First-principles data

Within PBEsol, ZrTa3B4 (Pmm2) is found to have a formation energy of -0.83 eV/atom.

Within SOGGA, SrBe2As2 (P-3m1) is found to have a formation energy of -0.55 eV/atom.

Within HSE06, ordered HgGe0.5Si0.5As2 (I-42m) is found to have a formation energy of 0.02 eV/atom.

Within LDA, AlTaSi (Fdd2) is found to have a formation energy of -0.41 eV/atom.

Within r2SCAN+D3(BJ), ZnMg5O6 (P-4m2) is found to have a formation energy of -2.58 eV/atom.

ZrHfN2O (I4mm) was studied in LDA, where its formation energy equals -2.46 eV/atom.

Within vdW-DF2, NbCdI4 (C2/m) is found to have a formation energy of -0.64 eV/atom.

Within HSE06, GaCuRh2 (Fm-3m) (remark: doubtful: it includes the strain energy of another functional's geometry) is found to have a formation energy of -0.52 eV/atom.

SnCs2TeO6 (R3) was studied in LDA (remark: doubtful: it includes the strain energy of another functional's geometry), where its formation energy equals -1.82 eV/atom.

La2Mg3Ba (P4/mmm) was studied in r2SCAN+SOC, where its formation energy equals -0.09 eV/atom.

ScCaAgF6 (P3) was studied in vdW-DF2, where its formation energy equals -3.67 eV/atom.

Within HSE06, Sn2Ge3C5Si2 (P1) (remark: doubtful: it includes the strain energy of another functional's geometry) is found to have a formation energy of 0.66 eV/atom.